DFT results

aqueous cleavage of the Si-O bond of Si(OSiH3)(OH)2-OSiH3 (a cluster model of SiO2) by water (helped by acetic acid), explicit solvation by 3 further H2O, 1 mol dm⁻³ etchant, by an associative mechanism | ωB97M-V/SMD//B3LYP-D4 (remark: this method missed its lab check) | electronic energy change on forming the reactant complex from the isolated reactants: -47.4 kJ/mol | E$_{el}$(TS1, Si-O formation) − E$_{el}$(separated reactants): -13.7 kJ/mol | E$_{el}$(INT1, adduct) − E$_{el}$(separated reactants): -21.8 kJ/mol | ΔE$_{elec}$ of the H-transfer transition state TS2 vs. separated reactants: 9.6 kJ/mol | electronic energy of the adduct intermediate IM2 with respect to the separated reactants: 3.9 kJ/mol | electronic energy of TS3 (H transfer) relative to the separated reactants: 7.3 kJ/mol
CHC(O)CF$_2$O_ads on copper (111) | rev-vdW-DF2 | smallest bond length between C of the adsorbate and Cu of the surface: 1.97 angstrom | smallest bond length between O of the adsorbate and Cu of the surface: 2.00 angstrom | internal C-H bond length of the adsorbate: 1.11 angstrom | largest C-C bond length inside the adsorbate: 1.55 angstrom | largest C-O bond length inside the adsorbate: 1.35 angstrom | largest C-F bond length inside the adsorbate: 1.38 angstrom
Si-I, lattice vacancy adjacent to a substitutional nitrogen atom, lowest-energy configuration for each charge state | r²SCAN | donor level (0/+) above E$_v$: 0.05 eV | pressure coefficient of the (+1/0) charge transition level with respect to the valence band edge: -30 meV/GPa | pressure dependence of the (+1/0) level depth below E$_C$, d(E$_C$ − E$_T$)/dP: 12 meV/GPa
C at the coincidence interface of Mo(110) with β-Si3N4(0001), substituting on the most open Mo site, one solute atom per 1.05 nm², matched at 15:2 surface cells, rotated by 19.5°, Si3N4 strained by 3.6% and 1.5% | r²SCAN (remark: not checked against measurements; an idealized interface, with no sites tried inside the Si3N4; the solute relaxes over 1 Å off that site) | segregation energy with respect to the interstitial solute in bulk Mo (negative if bound): -0.82 eV
pristine Ir(111), C atom (bonded to 3 H and Pt; C-Pt 2.03 Å; one of 2 alike) of intact adsorbed Pt(MeCp)Me3, areal coverage of 0.98 per square nanometer | r2SCAN+rVV10 | bond length d(C-H): 1.09 angstrom | perpendicular height above the outermost heavy atom of the adsorbate-free substrate: 6.1 angstrom
amorphous InGaZnO4, O atom (bonded to 1 In, 1 Ga and 1 Zn; 2.84 Å from the defect) at an O vacancy (charge 0; the missing O was bonded to 3 In and 1 Zn; nearest metals In at 1.7 Å, Zn at 1.7 Å, In at 2.3 Å, In at 2.6 Å and Ga at 3.6 Å) | HSE06 on r2SCAN geometries (remark: such values missed their lab check; a learned potential made the glass) | ¹⁷O quadrupole coupling constant (C_Q): 5.33 MHz
a-SiO$_2$ with a surface OH coverage of 4.1 per nm², reaction O-H* + TiCl4 → O-TiCl3* + HCl at a full inhibitor layer of acetic acid (bound by AcOH + OH* → C2H3O2* + H2O; 3.4 per nm²), supercell area 1.45 nm², p$_{gas}$ = 10 Pa | transition-state theory on optB88-vdW//r2SCAN+rVV10 (remark: not checked against measurements; one patch of a glass that a learned potential made; the slab has a lower form; with estimated vibrations) | log10 of the net rate per site in s⁻¹ at 150 °C, ignoring competing reactions: -6.7 | log10 of the net rate per site in s⁻¹ at 250 °C, ignoring competing reactions: -5.5 | log10 of the net rate per site in s⁻¹ at 350 °C, ignoring competing reactions: -4.7
the reaction CHCCHC* → 2 CHC* on Ru(10-15) | r2SCAN+rVV10//rev-vdW-DF2 (remark: not checked against measurements) | reaction energy at infinite separation of the adsorbed species: -1.12 eV
In-Ga-Zn oxide (amorphous, 1:1:2 metal atomic ratio), O atom (bonded to 2 In and 2 Zn; to 2 In and 1 Zn without the defect; 2.89 Å from the defect) at an O vacancy (charge +2; the missing O was bonded to 2 In and 2 Zn; nearest metals Zn at 2.0 Å, In at 2.4 Å, In at 2.4 Å, Zn at 3.0 Å and Ga at 3.4 Å) | r²SCAN (remark: such values missed their lab check; a learned potential made the glass; includes a lasting rearrangement of the glass) | ¹⁷O quadrupole coupling constant (C_Q): -2.22 MHz | quadrupolar asymmetry: 0.35
gas-phase reaction AlMeCl2 + NH3 → AlCl2(NH2) + CH4 | ωB97M-V//PBE0-D3(BJ) (remark: not checked against measurements; the barrier from the reactants' complex may be much higher) | ΔH‡ (298 K), one step, relative to separated reactants: 15.9 kJ/mol | one-step free-energy barrier at T = 298 K and p = 1 bar, measured from the isolated reactants: 62 kJ/mol | one-step free-energy barrier at T = 500 K and p = 1 bar, measured from the isolated reactants: 93 kJ/mol | one-step free-energy barrier at T = 700 K and p = 1 bar, measured from the isolated reactants: 123 kJ/mol
Si0.5Ge0.5(100)-(2×1), with one H on each dimer atom, etch step (*Si)2Ge(OH)2 + H2O(g) → (*Si)Ge(OH)3 + *SiH (H2O breaking the Ge-Si back bond; once the site has reacted with 1 H2O), at the Ge that starts bonded to O at 1.79, O at 1.80, Si at 2.40 and Si at 2.41 Å, whose 2.41 Å bond breaks, 1.22 nm² cell | transition-state theory on HSE06-D3(BJ)//r2SCAN+rVV10 with a ωB97M-V cluster correction (remark: r2SCAN+rVV10 missed its lab check on barriers; one random arrangement of the alloy) | log10 reaction rate (s⁻¹ per free site, from gas, 1 Torr, 25 °C): -20.6 | log10 reaction rate (s⁻¹ per free site, from gas, 1 Torr, 250 °C): -11.1 | log10 reaction rate (s⁻¹ per free site, from gas, 1 Torr, 600 °C): -5.9 | log base 10 of the per-second reaction rate constant of the adsorbed species at 25 °C: -16.7 | log base 10 of the per-second reaction rate constant of the adsorbed species at 250 °C: -4.3 | log base 10 of the per-second reaction rate constant of the adsorbed species at 600 °C: 2.2
sinoite (Si$_2$N$_2$O), substitutional aluminum impurity at the silicon site, charge +1, spin 1, about C1 symmetry, nucleus: Al with 1 O at 1.67 Å and 3 N at 1.79 to 1.90 Å, part of the defect, 1.88 Å from the atom with the most spin | r2SCAN on HSE06 geometries (remark: the sign means little, as η is near 1) | ²⁷Al quadrupolar coupling constant: -10.4 MHz
SiF$_3$N(CH$_3$)$_2$ on a C54 TiSi$_2$(131) surface terminated by both Si and Ti atoms (indexed with a < b < c) | rev-vdW-DF2 (remark: this method missed its lab check on binding energies) | Gibbs adsorption energy within the harmonic approximation at 200 °C and 10 Pa: 0.31 eV | Gibbs adsorption energy within the harmonic approximation at 300 °C and 10 Pa: 0.59 eV | Gibbs adsorption energy within the harmonic approximation at 400 °C and 10 Pa: 0.87 eV
amorphous In-Ga oxide (In:Ga = 1:1), Ga atom (bonded to 5 O at 1.89 to 2.12 Å), defect-free, quenched sample 2 | r²SCAN (remark: such values missed their lab check; a learned potential made the glass) | ⁷¹Ga NMR quadrupolar coupling parameter C_Q: -14.6 MHz | quadrupolar asymmetry: 0.73
amorphous Al$_2$O$_3$ surface at a coverage of 7.2 OH per nm², B atom (bonded to 3 C, and to O of the surface) of intact adsorbed BMe3, areal coverage of 0.90 per square nanometer | HSE06 ΔSCF on r2SCAN+rVV10 geometries (remark: its lab check passed, but had no case like this; one small patch, and a learned potential made the glass; the surface is metastable, as it has a lower form) | B 1s BE (vs. E$_{vac}$ of the adsorbate-free surface, one-point calibration to experiment): 193.68 eV
a-SiC:H with 42 at.% H (modeled as Si$_{40}$C$_{44}$H$_{60}$), reaction Si-CH3 + HF → Si-F + CH4 of one molecule with one Si-CH3 bond, at one 1.89 Å bond picked for a low product, with the attacked Si bonded to 4 C, and the leaving C to 3 H and 1 Si at angles of 104°, 109° and 122° to the bond | r2SCAN+rVV10 (remark: this method missed its lab check on reaction energies; the glass is a bond-switching model) | reaction energy (relative to the gas-phase molecule and pristine glass, by-product in the gas phase, negative if exothermic): -1.87 eV
tetragonal (P42/nmc) HfO$_2$:Ba with Ba at a cation-site fraction of 3.12% and compensating V_O at an O-site fraction of 1.56%, stress-free, Hf$_{31}$BaO$_{63}$ SQS supercell, one configuration | HSE06 on r2SCAN+rVV10 geometries (remark: not checked against measurements; the tetragonal cell is distorted, and is tetragonal only on average) | calculated E$_{gap}$ (counting any defect levels): 6.00 eV
amorphous Ta2O5 with 4.7 OH per nm², ethanol adsorbed, 1.27 nm² cell | transition-state theory on r2SCAN+rVV10 (remark: not checked against measurements; one patch of a glass that a learned potential made; the slab has a lower form) | activation energy for molecular desorption from the Arrhenius equation at 250 °C: 1.08 eV | log10 of the desorption prefactor of the molecularly adsorbed species in s⁻¹ at 250 °C: 17.1 | common logarithm of k$_{des}$ in s⁻¹ for the molecularly adsorbed species leaving intact at 150 °C: 4.2 | common logarithm of k$_{des}$ in s⁻¹ for the molecularly adsorbed species leaving intact at 250 °C: 6.7 | common logarithm of k$_{des}$ in s⁻¹ for the molecularly adsorbed species leaving intact at 350 °C: 8.4 | common logarithm of k$_{des}$ in s⁻¹ for the molecularly adsorbed species leaving intact at 450 °C: 9.5
hexagonal vanadium nitride (VN) (space group P$\bar{6}$m2), vacancy-mediated cobalt diffusion, at a V lattice site with a paired V vacancy, rich limits bounded by the pure elements or by spontaneously forming vacancies, no competing compounds included | optB86b-vdW on r2SCAN geometries (remark: the same calculation in r2SCAN missed its lab check; diffusion in real samples may be far faster) | activation energy for diffusion including vacancy formation in the vanadium-rich limit: 6.71 eV | activation energy for diffusion including vacancy formation in the nitrogen-rich limit: 3.98 eV
Sb-doped 4H-SiC (P6₃mc, 0.781% of Si sites substituted, 3.8×10²⁰ cm⁻³), dopants: neutral and periodic, site: hexagonal, neighbors: 4 C, lattice: undoped r2SCAN, site symmetry: 3m, SOC: off | LAK on r2SCAN geometries (remark: not checked against measurements; another form is close in energy, and other methods may prefer it) | E$_F$ − E$_C$ (undoped host with the same number of electrons in jellium): 0.207 eV
gas-phase dissociative electron attachment e⁻ + Ti(C5Me5)(OMe)2 → Ti(OMe)2 + C5Me5⁻ | r2SCAN-D4//ωB97X-D3(BJ) (remark: not checked against measurements) | thermodynamic threshold (T = 0 K): 2.63 eV
HF-induced splitting of GeH$_2$(SiH$_3$)-OH (SiGe model cluster) at its Ge–O bond under aqueous conditions, explicit solvation by 3 further H2O, 1 mol dm⁻³ etchant, by an associative mechanism | ωB97M-V/SMD//B3LYP-D4 (remark: this method missed its lab check; the change with temperature is unreliable) | largest free energy barrier at 80 °C measured from the reactants or any preceding minimum: 74.0 kJ/mol | lg(k/s⁻¹) per bond from Eyring theory at 80 °C and c(etchant) = 1 mol/L: 1.9
thermal ALD of Mo on Mo(110) from Mo(CH2CHCH2)Cp(CO)2, then O2, then CH3OH, doses: 10 Pa for 2 s then 100 Pa for 10 s then 100 Pa for 10 s, with 5 s purges | a mean-field microkinetic model on rev-vdW-DF2 (worse than guessing on published processes) (remark: this model missed its lab check; the precursor already loosens a ligand as it lands; the model has no sink for the precursor's carbon, so any that stays limits growth; saturation is unsure, as dense layers rebuild the surface; self-limited growth) | net areal density of Mo atoms added per cycle at 200 °C: 0.78 atoms/nm² | net areal density of Mo atoms added per cycle at 300 °C: 0.18 atoms/nm² | net areal density of Mo atoms added per cycle at 400 °C: 0.19 atoms/nm²
orthorhombic hafnium zirconium oxide (HfZrO$_4$) (space group Cmmm), interstitial magnesium, at the chemical-potential limit giving the lowest formation energy, Δμ(Mg) = -0.53 eV (elemental reference) | r2SCAN with HSE06 band edges (remark: a lower state may be missing; the host itself is unstable; the chemical potentials are unsure; not checked against measurements) | formation energy at the VBM for charge state +2: -6.73 eV | formation energy with the Fermi level at midgap: -1.43 eV